Computed values

| Compound | Symmetry | System | Theory | Remark | Mean density of states in a window of roughly ±0.4 eV centred on E_F [states/eV per atom] |
|---|---|---|---|---|---|
| SrNbO3 | R-3c | neutral O vacancy, 40-atom cell | r²SCAN | - | 0.308 |
| ordered Hf3.5Zr0.5N3 | Pm | - | GGA-PBEsol | - | 0.353 |
| ScIr2In | P4/mmm | palladium at the iridium position (Pd_{Ir}), 1 in every 16 substituted | HSE06 | - | 0.202 |
| Zr3GeSi | C2/m | - | LDA | - | 0.723 |
| MgCu2Zn10 | P-1 | - | LDA | - | 0.306 |
| Ti2VCN2 | I4mm | - | HSE06 | - | 0.357 |
| Zn13Al2 | R-3m | neutral Al-on-Zn antisite (9-fold site), 30-atom cell | GGA-PBEsol | - | 0.270 |
| La2Au4Al3Si | P-4m2 | palladium at the gold position (Pd_{Au}) (site 1 of 3), 1 in every 16 substituted | HSE06 | - | 0.410 |
| TaMoN | P4/nmm | chromium at the molybdenum position (Cr_{Mo}), 1 in every 8 substituted | r²SCAN | - | 0.281 |
| Sr2PtZn3Ga4 | C222 | - | BEEF-vdW | - | 0.431 |
| Ta3W13 | Amm2 | hafnium at the tantalum position (Hf_{Ta}) (next to 2 Ta and 6 W), 1 in every 6 substituted | r²SCAN | - | 0.373 |
| NbPtGe | P21/m | neutral niobium monovacancy (V_{Nb}) (next to 5 Ge and 5 Pt), simulation box of 36 atoms | r²SCAN | - | 0.490 |
| Ti2NiAl | I4/mmm | - | HISS | - | 0.614 |
| Ta2WMoS8 | P-6m2 | Sb substituting for S (site 2 of 4), 3.12% Sb | r²SCAN | - | 0.420 |
| Pd8SnAs2 | P-1 | gold at the palladium position (Au_{Pd}) (13-fold site), 1 in every 24 substituted | rMS-RPBEl | - | 0.384 |
| Ba2Ag3ZnAl4 | P-4m2 | neutral barium interstitial (Ba_{i}), simulation box of 30 atoms | HSE06 | - | 0.415 |
| ScPt7 | Fm-3m | gold at the platinum position (Au_{Pt}) (next to 10 Pt and 2 Sc), 1 in every 28 substituted | optB88-vdW | - | 0.938 |
| RuCu8Al3 | P3m1 | neutral Al vacancy (next to 5 Cu and 3 Ru), 48-atom cell | HSE06 | - | 0.285 |
| ZrGa2-type TiAl2 | - | cadmium at the aluminum position (Cd_{Al}) (site 1 of 3), 1 in every 24 substituted | rMS-RPBEl | - | 0.477 |
| MoSnS4 | Pmmn | - | rev-vdW-DF2 | - | 0.426 |
| TiPd8 | I4/mmm | neutral palladium monovacancy (V_{Pd}) (next to 10 Pd and 2 Ti), simulation box of 27 atoms | r²SCAN | - | 0.813 |
| BaPtSnGe2 | I4mm | - | LDA | - | 0.368 |
| rhombohedral Sb | R-3m | Hf substituting for Sb, 1 in 54 | r²SCAN | doubtful | 0.267 |
| Ti6CON | P42nm | - | optB86b-vdW | - | 0.544 |
| Zr3Pt2AuAl3 | P31m | nickel at the platinum position (Ni_{Pt}), 1 in every 6 substituted | LDA | - | 0.558 |
| Ba2ZnAl2 | C2/m | Hg substituting for Zn, 1 in 7 | r²SCAN+SOC | - | 0.710 |
| Sb10Se3 | R-3m | neutral selenium monovacancy (V_{Se}) (3-fold site), simulation box of 52 atoms | vdW-DF-cx | - | 0.230 |
| Au6Cu | P4/mmm | neutral gold monovacancy (V_{Au}) (10-fold site), simulation box of 28 atoms | AM05 | - | 0.286 |
| HfPtSe2Te2 | P-3m1 | neutral selenium-on-tellurium antisite (Se_{Te}), simulation box of 24 atoms | r²SCAN+rVV10 | - | 0.151 |
| WTi2SiC4 | P3m1 | tantalum at the tungsten position (Ta_{W}), 1 in every 4 substituted | HSE06 | - | 0.168 |
| Y6PdIn2 | P-62m | - | LDA | - | 1.431 |
| SnSb3 | Pmm2 | arsenic at the antimony position (As_{Sb}) (next to 2 Sb and 4 Sn), 1 in every 24 substituted | SCAN+rVV10 | doubtful: the cells may differ in a second way, such as a distortion that only some of them made, so their differences needn't come from the stated change | 0.456 |